Relaxed structures from a DFT study of Sc on Si's site at the Si core of the basal 30° Shockley partial in SiC (P63mc)

They can include metastable forms and reference structures, such as a clean host or a free molecule. Learned potentials proposed many of the starting structures, and made any amorphous part.

The defect in the dipole's cell (C448ScSi447, charge -1), relaxed in r2SCAN:
896
Lattice="19.1785 -20.1684 -0.681 18.2296 20.1684 0.7312 0 0 12.3107" pbc="T T T"
Si 11.868 0.265 0.047
Si 17.143 0.311 0.033
Si 20.813 -2.2 0.134
C 15.392 -0.33 0.088
C 17.275 -17.957 0.188
Si 20.837 -17.333 0.193
C 20.889 -15.442 0.247
C 20.893 -5.356 0.242
Si 19.103 -4.729 0.23
C 19.045 -2.835 0.16
C 24.411 -2.825 0.192
Si 15.489 -2.219 0.194
Si 26.184 -2.138 0.198
C 15.556 -15.433 0.282
Si 19.114 -14.809 0.257
C 19.142 -12.914 0.289
C 24.502 -12.927 0.313
Si 15.585 -12.288 0.323
Si 20.925 -12.29 0.29
C 15.593 -10.403 0.324
C 20.932 -10.4 0.302
Si 17.369 -9.772 0.301
Si 22.713 -9.764 0.323
C 17.361 -7.879 0.284
C 22.704 -7.865 0.317
Si 15.582 -7.261 0.299
Si 20.917 -7.245 0.283
C 15.561 -5.375 0.272
Si 13.781 -4.756 0.312
Si 24.464 -4.706 0.28
C 13.739 -2.863 0.276
Si 10.249 -2.318 0.337
C 13.808 -12.901 0.363
C 10.257 -10.387 0.427
C 26.287 -10.405 0.384
Si 12.037 -9.774 0.375
C 12.033 -7.891 0.356
Si 10.253 -7.286 0.417
Si 26.283 -7.211 0.391
C 10.249 -5.413 0.421
C 26.275 -5.304 0.358
Si 28.07 -9.767 0.45
C 28.065 -7.858 0.476
Si 8.479 -4.785 0.495
Si 29.89 -4.697 0.545
C 8.486 -2.906 0.535
Sc 27.706 0.489 0.465
C 31.672 -5.351 0.596
C 29.938 -2.808 0.612
Si 4.999 -2.222 0.649
Si 8.667 0.248 0.591
C 3.221 -2.845 0.664
Si 31.752 -2.199 0.69
C 5.076 -0.328 0.748
C 31.925 -0.307 0.849
Si 3.328 0.312 0.775
Si 35.429 0.321 0.835
Si 30.218 0.342 0.869
C 3.428 2.202 0.871
Si 7.051 2.787 0.937
C 8.848 2.114 0.989
C 30.213 2.246 1.014
Si 33.743 2.845 0.956
C 7.091 4.685 0.995
Si 5.303 5.338 0.963
Si 7.112 7.861 1.04
Si 28.485 3.013 1.121
Si 10.698 5.297 1.122
Si 32.018 5.375 1.066
C 10.69 7.211 1.124
C 28.499 4.857 1.174
Si 26.706 5.423 1.24
C 26.709 7.303 1.233
Si 12.472 7.853 1.206
Si 28.489 7.906 1.172
C 12.464 9.753 1.216
Si 24.926 10.398 1.227
C 24.928 12.281 1.223
Si 12.471 12.924 1.247
C 24.979 2.246 1.313
C 12.497 4.684 1.259
C 23.177 4.754 1.324
Si 16.078 5.349 1.329
Si 21.403 5.371 1.344
C 16.052 7.246 1.284
C 21.382 7.265 1.31
Si 17.828 7.875 1.305
Si 23.153 7.897 1.285
C 17.818 9.765 1.293
C 23.149 9.778 1.266
Si 14.248 10.39 1.261
Si 19.597 10.398 1.292
C 14.253 12.29 1.281
C 19.604 12.292 1.299
Si 17.828 12.914 1.308
Si 23.159 12.908 1.269
C 17.854 14.804 1.338
C 23.174 14.791 1.3
Si 16.081 15.438 1.337
Si 21.41 15.43 1.336
C 14.339 2.189 1.424
C 19.702 2.215 1.431
Si 12.524 2.786 1.355
Si 17.917 2.836 1.429
Si 23.217 2.862 1.371
C 17.864 4.726 1.36
C 16.136 17.333 1.398
Si 17.924 17.963 1.415
C 23.291 -0.306 1.543
Si 19.8 0.319 1.537
Si 25.018 0.335 1.45
C 18.011 19.859 1.493
C 18.052 -0.323 1.577
Si 14.451 0.298 1.602
C 19.935 -17.959 1.717
Si 18.169 -17.329 1.736
C 16.389 -2.847 1.733
C 21.714 -2.83 1.699
Si 18.146 -2.211 1.688
Si 23.484 -2.188 1.692
C 12.661 -0.352 1.695
C 18.218 -15.439 1.79
Si 16.447 -14.806 1.82
Si 21.793 -14.815 1.795
C 21.819 -12.917 1.827
Si 18.252 -12.29 1.833
Si 23.606 -12.294 1.849
C 18.26 -10.402 1.839
Si 20.038 -9.768 1.838
C 14.695 -7.879 1.847
C 20.029 -7.873 1.825
Si 18.247 -7.253 1.817
C 18.223 -5.366 1.781
C 23.573 -5.345 1.823
Si 16.44 -4.739 1.793
Si 21.776 -4.722 1.777
C 27.185 -2.732 1.821
Si 12.827 -2.234 1.808
C 16.473 -12.912 1.852
Si 12.927 -12.271 1.913
C 12.93 -10.393 1.906
C 23.609 -10.398 1.868
Si 14.703 -9.77 1.866
Si 25.393 -9.76 1.913
C 25.386 -7.85 1.92
Si 12.913 -7.266 1.883
Si 23.594 -7.235 1.862
C 12.893 -5.379 1.867
Si 11.113 -4.758 1.944
Si 27.181 -4.657 1.904
Si 9.364 -9.774 1.974
C 9.362 -7.897 1.962
Si 7.589 -7.277 2.022
Si 28.962 -7.223 2.034
C 7.598 -5.4 2.045
C 11.066 -2.832 1.951
C 28.969 -5.322 2.051
Si 5.838 -4.751 2.104
Si 7.665 -2.26 2.116
Si 29.02 -2.156 2.133
Si 32.581 -4.722 2.158
C 5.877 -2.856 2.163
C 32.638 -2.828 2.226
Si 2.349 -2.209 2.214
C 7.828 -0.367 2.195
Si 34.435 -2.201 2.265
C 2.424 -0.314 2.292
Si 0.671 0.319 2.314
Si 6.027 0.287 2.276
C 29.141 -0.255 2.359
C 34.538 -0.306 2.365
Si 32.784 0.331 2.405
C 6.127 2.174 2.443
Si 4.345 2.82 2.428
C 32.851 2.222 2.491
C 4.396 4.713 2.486
Si 9.781 2.727 2.619
Si 31.092 2.861 2.559
C 9.791 4.645 2.625
C 31.129 4.753 2.611
Si 8.001 5.31 2.558
C 8.008 7.221 2.584
C 27.589 2.371 2.65
Si 29.376 5.434 2.698
C 29.381 7.309 2.705
Si 9.792 7.85 2.652
C 9.787 9.754 2.679
Si 11.569 10.393 2.745
Si 25.831 2.919 2.81
C 25.821 4.796 2.798
Si 13.396 5.329 2.8
Si 24.051 5.397 2.846
C 13.375 7.23 2.76
C 24.041 7.285 2.821
Si 15.154 7.866 2.811
Si 20.494 7.883 2.847
Si 25.817 7.904 2.777
C 15.144 9.759 2.807
C 20.486 9.77 2.83
C 25.815 9.78 2.759
Si 16.926 10.394 2.829
Si 22.262 10.402 2.81
C 11.568 12.3 2.771
C 16.932 12.29 2.842
C 22.268 12.291 2.811
Si 15.152 12.915 2.83
Si 20.495 12.914 2.839
C 11.607 2.135 2.897
C 22.348 2.229 2.936
C 15.19 4.713 2.869
C 20.524 4.736 2.896
Si 18.745 5.36 2.892
C 18.72 7.255 2.851
C 15.179 14.806 2.861
C 20.517 14.801 2.869
Si 18.749 15.435 2.887
C 18.798 17.329 2.944
C 25.951 -0.278 2.983
C 17.036 2.206 2.978
Si 15.239 2.823 2.952
Si 20.574 2.846 2.957
C 15.4 -0.335 3.134
C 20.677 -0.314 3.101
Si 17.147 0.31 3.092
Si 22.42 0.331 3.058
C 19.041 -2.837 3.243
Si 20.805 -2.201 3.218
Si 27.604 0.572 3.239
C 17.274 -17.956 3.265
Si 20.838 -17.333 3.268
C 20.89 -15.442 3.324
Si 19.115 -14.809 3.334
C 15.561 -5.376 3.347
C 20.89 -5.358 3.324
Si 19.101 -4.73 3.31
C 13.74 -2.867 3.333
C 24.424 -2.802 3.267
Si 15.49 -2.223 3.26
Si 26.206 -2.131 3.284
Si 11.791 0.254 3.296
C 15.556 -15.433 3.359
C 13.809 -12.902 3.44
C 19.142 -12.914 3.366
C 24.5 -12.924 3.391
Si 15.586 -12.288 3.399
Si 20.926 -12.29 3.367
C 15.593 -10.403 3.399
C 20.931 -10.4 3.38
Si 17.369 -9.772 3.378
Si 22.713 -9.765 3.402
C 12.033 -7.891 3.433
C 17.362 -7.88 3.361
C 22.703 -7.867 3.397
Si 15.583 -7.261 3.376
Si 20.916 -7.246 3.363
C 26.276 -5.302 3.438
Si 13.782 -4.758 3.385
Si 24.469 -4.697 3.358
C 10.256 -10.386 3.506
C 26.287 -10.405 3.462
Si 12.037 -9.774 3.451
Si 28.07 -9.767 3.528
Si 10.252 -7.287 3.486
Si 26.282 -7.211 3.47
C 10.247 -5.415 3.492
C 28.065 -7.857 3.554
Si 8.476 -4.791 3.584
Si 29.888 -4.692 3.62
C 8.474 -2.917 3.646
Si 10.228 -2.317 3.598
C 31.669 -5.349 3.673
C 3.222 -2.845 3.736
C 29.93 -2.791 3.682
Si 5 -2.222 3.718
Si 31.745 -2.183 3.765
C 5.085 -0.327 3.791
Si 3.332 0.312 3.832
Si 8.594 0.262 3.841
C 31.849 -0.289 3.907
Si 35.431 0.322 3.913
C 3.43 2.202 3.946
Si 30.074 0.355 3.985
Si 7.037 2.803 4.022
Si 33.741 2.847 4.034
Si 5.3 5.343 4.041
C 8.813 2.138 4.085
C 30.192 2.245 4.094
C 7.083 4.695 4.074
Si 32.019 5.373 4.144
Si 7.111 7.861 4.117
C 10.218 -0.507 4.16
Si 28.458 2.941 4.204
C 28.488 4.819 4.237
Si 10.7 5.297 4.196
C 10.69 7.211 4.2
C 12.503 4.688 4.33
Si 26.711 5.416 4.319
C 26.709 7.299 4.309
Si 12.473 7.853 4.283
Si 28.488 7.909 4.251
C 12.464 9.753 4.293
C 23.149 9.777 4.344
Si 14.248 10.39 4.339
Si 24.927 10.399 4.305
C 24.929 12.282 4.3
Si 12.47 12.925 4.325
Si 23.159 12.908 4.345
C 24.996 2.251 4.393
Si 12.537 2.796 4.426
C 17.863 4.725 4.439
C 23.18 4.753 4.402
Si 16.076 5.348 4.407
Si 21.405 5.371 4.422
C 16.051 7.245 4.362
C 21.383 7.265 4.388
Si 17.828 7.875 4.383
Si 23.154 7.896 4.363
C 17.818 9.765 4.37
Si 19.597 10.398 4.37
C 14.252 12.291 4.359
C 19.604 12.292 4.377
Si 17.828 12.914 4.386
C 17.854 14.804 4.416
C 23.175 14.792 4.373
Si 16.082 15.438 4.415
Si 21.41 15.431 4.411
Si 25.066 0.348 4.518
C 14.356 2.191 4.496
C 19.699 2.215 4.513
Si 17.914 2.834 4.509
Si 23.224 2.862 4.451
C 16.137 17.332 4.475
Si 17.925 17.963 4.493
C 23.323 -0.297 4.603
Si 19.788 0.318 4.623
C 18.011 19.859 4.573
C 18.033 -0.321 4.661
Si 14.536 0.297 4.665
C 19.938 -17.96 4.794
Si 18.17 -17.329 4.812
C 16.378 -2.843 4.813
C 21.721 -2.825 4.775
Si 18.139 -2.21 4.768
Si 23.493 -2.179 4.771
C 12.846 -0.367 4.752
C 18.219 -15.439 4.867
Si 16.448 -14.805 4.898
Si 21.79 -14.811 4.873
C 16.473 -12.911 4.93
C 21.818 -12.914 4.905
Si 18.252 -12.29 4.91
Si 23.606 -12.294 4.928
C 18.259 -10.402 4.917
C 23.61 -10.398 4.947
Si 14.707 -9.777 4.944
Si 20.038 -9.769 4.916
C 14.705 -7.893 4.924
C 20.028 -7.873 4.904
Si 18.245 -7.253 4.895
Si 23.595 -7.232 4.939
C 12.927 -5.418 4.945
C 18.219 -5.365 4.861
C 23.577 -5.34 4.898
Si 16.434 -4.738 4.872
Si 21.779 -4.719 4.855
C 27.2 -2.727 4.898
Si 12.873 -2.261 4.882
Si 12.924 -12.274 4.989
C 12.929 -10.395 4.983
Si 25.393 -9.759 4.991
C 9.364 -7.889 5.04
C 25.386 -7.849 4.999
Si 12.93 -7.286 4.961
Si 11.153 -4.838 5.018
Si 27.187 -4.652 4.983
C 11.166 -3.008 5.02
Si 9.365 -9.77 5.053
Si 7.588 -7.279 5.101
Si 28.964 -7.222 5.11
C 7.59 -5.405 5.125
C 28.974 -5.32 5.128
Si 5.829 -4.757 5.183
Si 32.581 -4.721 5.234
C 5.844 -2.87 5.242
Si 7.602 -2.251 5.198
Si 29.044 -2.151 5.234
C 32.636 -2.825 5.296
Si 2.356 -2.209 5.292
Si 34.433 -2.2 5.338
C 7.615 -0.358 5.295
C 2.444 -0.314 5.367
C 34.528 -0.305 5.43
Si 0.681 0.318 5.39
Si 5.93 0.303 5.367
Si 32.766 0.331 5.462
C 6.102 2.188 5.524
Si 4.335 2.832 5.508
C 29.266 -0.299 5.56
C 32.846 2.222 5.563
Si 31.087 2.859 5.635
C 4.389 4.72 5.564
Si 8.003 5.311 5.635
Si 9.8 2.74 5.687
C 9.797 4.652 5.702
C 31.127 4.752 5.686
C 8.008 7.221 5.662
Si 9.793 7.849 5.73
C 27.604 2.412 5.78
Si 29.37 5.42 5.764
C 13.374 7.228 5.839
C 29.379 7.3 5.777
C 9.787 9.754 5.757
C 25.816 9.78 5.836
Si 11.569 10.393 5.823
C 11.569 12.299 5.849
C 10.244 -0.516 5.899
Si 27.623 0.558 5.93
Si 25.846 2.923 5.903
C 15.188 4.713 5.95
C 25.822 4.799 5.877
Si 13.393 5.326 5.881
Si 24.054 5.398 5.924
C 18.721 7.255 5.928
C 24.042 7.285 5.899
Si 15.154 7.865 5.889
Si 20.495 7.883 5.925
Si 25.819 7.902 5.855
C 15.143 9.758 5.884
C 20.486 9.77 5.908
Si 16.925 10.393 5.907
Si 22.263 10.401 5.888
C 16.932 12.29 5.919
C 22.269 12.292 5.889
Si 15.152 12.916 5.907
Si 20.496 12.914 5.916
C 15.179 14.807 5.938
C 20.519 14.802 5.947
C 25.951 -0.287 6.041
C 11.637 2.154 5.956
C 22.358 2.229 6.014
Si 15.235 2.823 6.033
Si 20.58 2.845 6.035
C 20.528 4.735 5.973
Si 18.747 5.359 5.969
Si 18.751 15.436 5.964
C 18.802 17.33 6.021
Si 22.448 0.333 6.132
C 17.033 2.206 6.061
C 15.391 -0.33 6.246
C 20.696 -0.312 6.176
Si 11.868 0.265 6.203
Si 17.142 0.311 6.192
C 17.274 -17.956 6.339
Si 20.837 -17.333 6.347
C 19.046 -2.835 6.318
C 24.43 -2.801 6.343
Si 20.813 -2.199 6.295
C 15.555 -15.432 6.434
C 20.889 -15.442 6.402
Si 19.114 -14.809 6.412
C 19.142 -12.913 6.444
Si 20.926 -12.29 6.445
C 17.361 -7.879 6.44
Si 20.917 -7.244 6.441
C 15.56 -5.375 6.428
C 20.893 -5.355 6.401
Si 19.103 -4.729 6.387
Si 24.472 -4.694 6.436
C 13.739 -2.863 6.432
Si 15.489 -2.219 6.351
Si 26.212 -2.127 6.354
C 13.808 -12.902 6.516
C 24.502 -12.927 6.468
Si 15.585 -12.289 6.478
C 15.593 -10.403 6.479
C 20.932 -10.399 6.458
C 26.288 -10.404 6.539
Si 12.036 -9.775 6.53
Si 17.369 -9.772 6.457
Si 22.713 -9.763 6.479
C 12.033 -7.891 6.511
C 22.704 -7.863 6.475
Si 15.582 -7.261 6.454
Si 26.284 -7.209 6.548
C 26.279 -5.299 6.515
Si 13.781 -4.756 6.468
Si 10.249 -2.318 6.493
C 10.257 -10.389 6.582
Si 28.07 -9.767 6.605
C 28.066 -7.857 6.631
Si 10.252 -7.286 6.573
C 10.249 -5.413 6.577
Si 8.479 -4.785 6.651
Si 29.897 -4.703 6.702
C 8.486 -2.906 6.69
Si 8.667 0.248 6.747
C 31.676 -5.355 6.75
C 3.221 -2.845 6.82
C 29.951 -2.818 6.765
Si 4.999 -2.222 6.805
Si 31.76 -2.189 6.845
C 5.076 -0.328 6.903
Si 3.328 0.312 6.93
C 31.911 -0.298 6.995
Si 35.428 0.321 6.983
C 3.428 2.202 7.027
Si 30.164 0.332 7.08
C 8.848 2.114 7.144
Si 7.051 2.787 7.092
Si 33.74 2.846 7.108
Si 5.304 5.338 7.118
C 30.211 2.238 7.178
C 7.091 4.685 7.15
Si 32.017 5.374 7.22
Si 7.112 7.861 7.195
Si 28.482 2.965 7.305
C 28.497 4.83 7.319
Si 10.698 5.297 7.277
C 10.69 7.211 7.279
Si 28.489 7.904 7.328
C 12.497 4.684 7.414
Si 26.715 5.415 7.397
C 16.052 7.245 7.439
C 26.71 7.297 7.387
Si 12.472 7.853 7.361
Si 23.156 7.894 7.441
C 12.465 9.753 7.371
C 17.818 9.765 7.448
C 23.149 9.776 7.422
Si 14.249 10.389 7.417
Si 19.597 10.398 7.448
Si 24.927 10.398 7.383
C 14.254 12.289 7.436
C 24.928 12.281 7.378
Si 12.473 12.923 7.403
Si 23.159 12.907 7.425
C 25.005 2.253 7.474
Si 12.524 2.786 7.51
Si 23.232 2.86 7.532
C 17.865 4.726 7.516
C 23.184 4.752 7.48
Si 16.078 5.349 7.484
Si 21.408 5.37 7.501
C 21.384 7.264 7.466
Si 17.829 7.875 7.46
C 19.604 12.292 7.454
Si 17.828 12.915 7.463
C 17.854 14.804 7.493
C 23.174 14.791 7.455
Si 16.081 15.439 7.492
Si 21.41 15.43 7.491
C 16.136 17.334 7.55
Si 25.101 0.352 7.602
C 14.339 2.19 7.58
C 19.704 2.216 7.588
Si 17.919 2.836 7.586
Si 17.924 17.964 7.568
C 18.01 19.859 7.643
C 18.054 -0.321 7.735
C 23.352 -0.294 7.687
Si 19.804 0.32 7.698
Si 18.148 -2.21 7.845
Si 14.45 0.298 7.758
C 19.934 -17.959 7.871
Si 18.168 -17.329 7.889
C 18.217 -15.439 7.945
C 18.223 -5.365 7.938
Si 16.44 -4.739 7.949
Si 21.782 -4.716 7.933
C 16.39 -2.846 7.89
C 21.729 -2.821 7.854
Si 23.506 -2.177 7.85
C 12.66 -0.352 7.851
Si 16.446 -14.806 7.975
Si 21.793 -14.815 7.95
C 16.472 -12.912 8.007
C 21.82 -12.917 7.982
Si 18.252 -12.29 7.988
Si 23.607 -12.294 8.005
C 18.26 -10.402 7.994
C 23.61 -10.398 8.024
Si 14.702 -9.771 8.021
Si 20.038 -9.768 7.993
C 14.694 -7.88 8.002
C 20.029 -7.873 7.981
Si 12.913 -7.267 8.039
Si 18.247 -7.253 7.973
Si 23.597 -7.229 8.017
C 12.893 -5.379 8.023
C 23.58 -5.335 7.977
C 27.21 -2.721 7.973
Si 12.827 -2.234 7.964
Si 12.925 -12.275 8.067
C 12.929 -10.395 8.06
Si 9.364 -9.775 8.13
Si 25.394 -9.759 8.069
C 9.362 -7.898 8.117
C 25.387 -7.849 8.076
Si 11.113 -4.759 8.099
Si 27.191 -4.649 8.061
C 11.066 -2.832 8.106
Si 7.589 -7.277 8.177
Si 28.964 -7.224 8.189
C 7.598 -5.401 8.2
C 28.974 -5.325 8.206
Si 5.838 -4.751 8.26
Si 32.583 -4.722 8.314
C 5.876 -2.856 8.318
Si 7.665 -2.259 8.272
Si 29.059 -2.155 8.299
C 32.643 -2.829 8.38
Si 2.349 -2.209 8.369
Si 34.437 -2.2 8.418
C 7.827 -0.367 8.35
C 2.423 -0.314 8.446
Si 6.027 0.287 8.431
Si 27.65 0.55 8.436
C 34.549 -0.306 8.513
Si 0.67 0.318 8.467
Si 32.793 0.331 8.545
C 29.291 -0.297 8.609
C 6.127 2.174 8.599
C 32.858 2.223 8.642
Si 4.345 2.82 8.583
C 4.396 4.713 8.641
Si 31.098 2.861 8.715
Si 8.001 5.31 8.714
C 8.008 7.221 8.739
Si 9.781 2.727 8.775
C 9.791 4.645 8.78
C 31.132 4.754 8.764
Si 29.373 5.42 8.848
Si 9.792 7.85 8.808
C 9.787 9.754 8.834
C 27.631 2.366 8.864
C 13.375 7.23 8.916
C 29.38 7.301 8.857
Si 25.82 7.899 8.934
C 25.815 9.777 8.914
Si 11.569 10.393 8.9
C 11.57 12.298 8.927
Si 25.867 2.908 8.988
C 15.19 4.713 9.024
C 25.832 4.789 8.956
Si 13.396 5.329 8.955
Si 18.747 5.359 9.047
Si 24.06 5.392 9.003
C 18.721 7.254 9.006
C 24.044 7.281 8.978
Si 15.155 7.865 8.966
Si 20.495 7.882 9.002
C 15.144 9.758 8.962
C 20.486 9.77 8.985
Si 16.926 10.393 8.984
Si 22.263 10.401 8.965
C 16.933 12.29 8.997
C 22.267 12.29 8.966
Si 15.153 12.915 8.985
Si 20.495 12.914 8.994
C 15.181 14.806 9.016
C 20.517 14.801 9.024
Si 18.749 15.435 9.042
C 11.606 2.136 9.052
C 17.035 2.206 9.133
C 22.359 2.23 9.09
Si 15.239 2.824 9.107
Si 20.582 2.845 9.112
C 20.527 4.735 9.051
C 18.797 17.329 9.098
C 26.071 -0.243 9.157
Si 17.147 0.31 9.247
Si 22.459 0.334 9.211
C 15.4 -0.334 9.289
C 20.701 -0.31 9.252
C 17.277 -17.957 9.42
Si 20.837 -17.333 9.423
C 19.048 -2.833 9.397
C 24.45 -2.786 9.421
Si 15.49 -2.222 9.415
Si 20.816 -2.197 9.372
Si 26.246 -2.105 9.442
C 15.557 -15.433 9.514
C 20.889 -15.443 9.479
Si 19.114 -14.81 9.489
C 19.142 -12.914 9.521
C 24.5 -12.925 9.546
Si 20.925 -12.29 9.522
C 20.932 -10.4 9.535
Si 17.369 -9.772 9.534
C 17.361 -7.88 9.516
C 22.703 -7.866 9.55
Si 15.582 -7.261 9.531
Si 20.917 -7.244 9.518
C 15.561 -5.376 9.502
C 20.894 -5.354 9.478
Si 13.782 -4.758 9.54
Si 19.104 -4.728 9.465
Si 24.48 -4.686 9.513
C 13.74 -2.867 9.489
Si 11.791 0.255 9.451
C 13.809 -12.901 9.595
Si 15.585 -12.288 9.554
C 15.593 -10.403 9.554
C 26.288 -10.405 9.617
Si 12.036 -9.775 9.606
Si 22.713 -9.764 9.556
C 12.033 -7.892 9.589
Si 10.252 -7.287 9.641
Si 26.285 -7.208 9.625
C 10.247 -5.416 9.647
C 26.282 -5.3 9.591
C 10.257 -10.387 9.66
Si 28.07 -9.767 9.683
C 28.066 -7.858 9.709
Si 8.476 -4.791 9.74
C 31.675 -5.355 9.828
Si 29.895 -4.701 9.779
C 8.474 -2.917 9.801
C 29.946 -2.816 9.84
Si 10.228 -2.317 9.753
C 3.221 -2.844 9.891
Si 5 -2.222 9.874
Si 31.754 -2.181 9.922
C 5.085 -0.327 9.946
Si 3.331 0.312 9.987
Si 8.594 0.262 9.996
C 31.904 -0.29 10.06
Si 30.133 0.344 10.15
Si 35.434 0.32 10.066
C 3.43 2.202 10.101
C 8.812 2.138 10.24
Si 7.037 2.803 10.177
Si 33.744 2.845 10.186
C 7.083 4.695 10.23
Si 5.3 5.343 10.197
C 10.217 -0.507 10.315
C 30.223 2.243 10.253
Si 32.02 5.375 10.297
Si 7.111 7.861 10.273
Si 28.477 2.908 10.4
C 28.497 4.807 10.392
Si 10.7 5.297 10.352
C 10.69 7.211 10.355
Si 12.473 7.853 10.438
Si 28.488 7.906 10.404
C 12.465 9.752 10.449
C 12.503 4.688 10.485
Si 26.719 5.408 10.477
C 16.051 7.244 10.517
C 21.383 7.265 10.543
C 26.711 7.295 10.466
Si 17.828 7.875 10.538
Si 23.155 7.895 10.518
C 17.818 9.764 10.525
C 23.149 9.777 10.498
Si 14.249 10.389 10.494
Si 19.597 10.398 10.525
Si 24.927 10.399 10.46
C 14.254 12.289 10.514
C 19.604 12.292 10.532
C 24.929 12.282 10.455
Si 12.472 12.923 10.48
Si 17.828 12.914 10.541
Si 23.159 12.908 10.5
C 23.174 14.792 10.528
C 25.005 2.263 10.551
Si 12.537 2.796 10.582
Si 23.235 2.861 10.607
C 17.863 4.725 10.593
C 23.182 4.753 10.557
Si 16.076 5.348 10.562
Si 21.408 5.37 10.577
C 17.854 14.804 10.572
Si 16.082 15.438 10.57
Si 21.41 15.431 10.566
C 16.137 17.332 10.631
Si 17.925 17.963 10.649
C 23.373 -0.283 10.749
Si 25.158 0.371 10.697
C 14.356 2.191 10.651
C 19.7 2.215 10.664
Si 17.915 2.834 10.662
C 18.014 19.858 10.728
C 18.037 -0.32 10.812
Si 14.535 0.297 10.819
Si 19.795 0.318 10.771
C 21.731 -2.82 10.927
Si 18.141 -2.209 10.921
Si 23.508 -2.168 10.923
C 12.845 -0.367 10.907
C 19.938 -17.96 10.95
Si 18.17 -17.33 10.968
C 18.219 -15.44 11.023
Si 21.79 -14.812 11.029
Si 18.245 -7.253 11.05
C 18.22 -5.364 11.014
C 23.579 -5.342 11.047
Si 16.435 -4.737 11.027
Si 21.784 -4.715 11.008
C 16.379 -2.843 10.967
Si 12.872 -2.261 11.037
Si 16.447 -14.806 11.053
C 16.472 -12.911 11.086
C 21.818 -12.915 11.06
Si 12.925 -12.274 11.144
Si 18.252 -12.29 11.066
Si 23.606 -12.294 11.083
C 12.93 -10.394 11.138
C 18.259 -10.402 11.072
C 23.61 -10.398 11.102
Si 14.707 -9.777 11.099
Si 20.038 -9.769 11.071
Si 25.393 -9.76 11.146
C 14.705 -7.893 11.08
C 20.028 -7.873 11.057
Si 12.93 -7.286 11.116
Si 23.596 -7.232 11.091
C 12.927 -5.418 11.1
Si 27.188 -4.647 11.139
C 27.201 -2.725 11.058
Si 9.365 -9.771 11.208
C 9.364 -7.889 11.195
C 25.387 -7.85 11.152
Si 11.153 -4.838 11.173
C 11.166 -3.008 11.176
Si 7.588 -7.279 11.256
Si 28.963 -7.223 11.267
C 7.59 -5.405 11.28
C 28.973 -5.323 11.284
Si 5.828 -4.757 11.338
Si 32.581 -4.723 11.39
C 5.844 -2.87 11.397
Si 7.602 -2.252 11.354
Si 2.356 -2.209 11.447
Si 29.054 -2.125 11.368
C 32.639 -2.828 11.456
Si 34.435 -2.201 11.496
C 7.615 -0.358 11.45
C 2.443 -0.314 11.524
Si 0.681 0.317 11.546
Si 5.93 0.303 11.523
C 29.323 -0.304 11.635
C 34.542 -0.308 11.593
Si 32.789 0.328 11.61
C 6.102 2.188 11.679
C 32.858 2.22 11.723
Si 4.334 2.832 11.663
C 4.389 4.72 11.719
Si 9.8 2.74 11.842
Si 31.102 2.865 11.779
C 31.132 4.756 11.843
Si 8.003 5.311 11.791
C 8.008 7.221 11.817
C 27.608 2.44 11.943
C 9.797 4.652 11.857
Si 29.373 5.424 11.911
C 29.38 7.302 11.932
Si 9.793 7.849 11.885
C 9.787 9.754 11.912
C 25.815 4.805 12.037
Si 13.393 5.326 12.036
C 13.374 7.228 11.995
Si 15.154 7.865 12.044
Si 25.818 7.902 12.009
C 15.143 9.758 12.04
C 25.816 9.78 11.991
Si 11.569 10.393 11.978
Si 22.263 10.402 12.042
C 11.569 12.299 12.004
C 22.269 12.292 12.043
C 10.244 -0.515 12.055
C 11.637 2.154 12.112
Si 25.862 2.92 12.057
C 15.189 4.712 12.104
C 20.526 4.736 12.127
Si 18.747 5.36 12.124
Si 24.052 5.4 12.08
C 18.721 7.255 12.084
C 24.039 7.288 12.055
Si 20.495 7.883 12.079
C 20.486 9.77 12.063
Si 16.925 10.393 12.062
C 16.932 12.29 12.075
Si 15.152 12.915 12.063
Si 20.496 12.914 12.072
C 15.18 14.806 12.094
C 20.519 14.802 12.102
Si 18.751 15.436 12.12
C 17.033 2.206 12.215
C 22.352 2.229 12.163
Si 15.235 2.823 12.187
Si 20.578 2.845 12.186
C 18.801 17.33 12.177
C 20.696 -0.313 12.321
C 25.863 -0.324 12.272
Si 22.45 0.331 12.27
